Computed values

Crystal  Functional  Zero-point energy change on adsorption [eV]  Net Bader charge on the adsorbate [e]  Work function change on adsorption (one adsorbate per 1.19 nm²) [eV]  Highest harmonic wavenumber of the adsorbate [cm-1]
HCHO adsorbate on Ir(100)  rev-vdW-DF2  0.01  -0.54  -0.32  2919